Calculated properties

## 2×1-reconstructed Si₀.₅Ge₀.₅(100) surface, one H per dimer atom, etch step (*Ge)2(*SiH)GeH + H2O(g) → (*Ge)2GeH(OH) + *SiH2 (H2O breaking the Ge-Si dimer bond), periodic surface cell, 1.22 nm² in area
HSE06-D3(BJ)//r²SCAN+rVV10 results
remark: not checked against measurements; one random arrangement of the alloy
initial-state adsorption energy E_ads (negative values indicate binding): -0.23 eV
reaction energy relative to the separated reactants: 0.00 eV

## Si(111), with one H on each top Si atom, reaction Si-H* + AlCl3 → Si-AlCl2* + HCl (ligand exchange on a hydrogen-ended surface), 1.15 nm² cell
HSE06-D3(BJ)//r²SCAN+rVV10 with a CCSD(T) cluster correction results
remark: not checked against measurements
initial-state adsorption energy ΔE_ads (negative if energetically favourable): -0.70 eV
final-state energy with the by-product desorbed, referenced to the isolated reactants: 0.87 eV
reaction energy ΔE from non-interacting reactants to adsorbed products, desorption not included: 0.43 eV
energy change on desorption of the product molecule (adsorbed → gas): 0.44 eV